First-principles data

When a H(Se) center in 2H-MoSe2 is calculated with DD-RSH-CAM (remark: this charge state isn't settled), the distance from the H atom to its nearest neighbour, Mo (charge +1) is 2.07 Å, the displacement of the H atom from the lattice site (charge +1) is 0.68 Å, the distance from the H atom to its nearest neighbour, Mo (charge 0) is 2.03 Å, the displacement of the H atom from the lattice site (charge 0) is 0.75 Å, the distance from the H atom to its nearest neighbour, Mo (charge -1) is 2.00 Å and the displacement of the H atom from the lattice site (charge -1) is 0.80 Å.